We ran r2SCAN on the (10-12) surface of TaCrB4 in P6/mmm and found that its E_vac − EF is 4.68 eV.
We ran r2SCAN+rVV10 on the (0 0 1) surface plane of orthorhombic RhCaAs2 in Pnma and found that its E_vac − EF is 4.18 eV.
When the (0 0 1) surface plane of tetragonal Zr3Te in I-4 is calculated with r2SCAN, the E_vac − EF is 3.23 eV.
We ran r2SCAN on the (31-1) surface of Hf2Ti2C3 in C2/m and found that its E_vac − EF is 3.65 eV.
We ran PBEsol on the (0001) surface plane of hexagonal Zn4NaSb3 in P6_3/mmc and found that its E_vac − EF is 1.96 eV.
When the (0 0 1) surface plane of orthorhombic CoTmGe2 in Cmcm (no spin) is calculated with r2SCAN, the E_vac − EF is 4.27 eV.
When the (012) surface of Sr2Ga3Sn in Fmmm is calculated with r2SCAN, the E_vac − EF is 3.64 eV.
When the (2 1 1) surface plane of A15 SnNb3 is calculated with r2SCAN, the E_vac − EF is 3.97 eV.
We ran r2SCAN on the (1 0 5) surface plane of ThCr2Si2-type Co2SmP2 and found that its E_vac − EF is 3.59 eV.
When the (0001) surface plane of hexagonal Nb2ScB6 in P6/mmm is calculated with r2SCAN, the E_vac − EF is 3.32 eV.
When the (100) surface of Sr2Al2Si3 in C2/m is calculated with r2SCAN, the E_vac − EF is 2.24 eV.
When the (10-10) surface plane of hexagonal Pb3Sc5 in P6_3/mcm is calculated with r2SCAN, the E_vac − EF is 4.58 eV.
When the (01-18) surface plane of rhombohedral ZnFe4 in R-3m is calculated with r2SCAN, the E_vac − EF is 4.39 eV.
When the (11-21) surface plane of hexagonal Cd2Ag3Ba in P6/mmm is calculated with r2SCAN, the E_vac − EF is 3.27 eV.
When the (2 1 1) surface plane of tetragonal Be4Ru in I4/m is calculated with r2SCAN, the E_vac − EF is 4.23 eV.
We ran r2SCAN on the (130) surface of Pr2Rh2Cu in Cmce and found that its E_vac − EF is 3.12 eV.
When the (3 1 0) surface plane of cubic Sc2CuSe4 in Fd-3m is calculated with r2SCAN+rVV10, the E_vac − EF is 5.49 eV.
When the (0 1 0) surface plane of orthorhombic Ga8SiO14 in Pmc2_1 is calculated with r2SCAN, the E_vac − EF is 5.78 eV.
We ran r2SCAN on the (0 1 1) surface plane of orthorhombic Ga6Fe6Ho in Immm and found that its E_vac − EF is 4.22 eV.
When the (-1 1 1) surface plane of triclinic CuS2Br6 in P-1 is calculated with r2SCAN+rVV10, the E_vac − EF is 5.58 eV.
We ran r2SCAN on the (010) surface of Cu3In in Pmmn and found that its E_vac − EF is 4.36 eV.
When the (10-14) surface plane of rhombohedral NbTiC2 in R-3m is calculated with r2SCAN, the E_vac − EF is 3.83 eV.
We ran r2SCAN on the (10-10) surface plane of GaTi2C MAX phase and found that its E_vac − EF is 3.95 eV.
We ran r2SCAN+rVV10 on the (130) surface of LaGaBiSb in C2221 and found that its E_vac − EF is 4.06 eV.
We ran PBEsol on the (21-30) surface plane of NiAs-type TiS and found that its E_vac − EF is 3.87 eV.
We ran PBEsol on the (01-12) surface of Ni3C in R-3c (no spin) and found that its E_vac − EF is 4.76 eV.
We ran r2SCAN on the (110) surface of Ti5Ru in C2/m and found that its E_vac − EF is 3.43 eV.
We ran r2SCAN on the (3 3 1) surface plane of MgCu2-type Fe2Sc and found that its E_vac − EF is 3.47 eV.
We ran r2SCAN+rVV10 on the (0 0 1) surface plane of tetragonal BiLaSr in I4/mmm and found that its E_vac − EF is 2.10 eV.
We ran r2SCAN on the (1 0 1) surface plane of layered perovskite MoSr2O4 in I4/mmm and found that its E_vac − EF is 2.60 eV.
When the (114) surface of Tc2Fe3Al3 in Immm is calculated with r2SCAN, the E_vac − EF is 4.66 eV.
We ran r2SCAN on the (0001) surface plane of rhombohedral Al6PtGd2Si4 in R-3m and found that its E_vac − EF is 4.19 eV.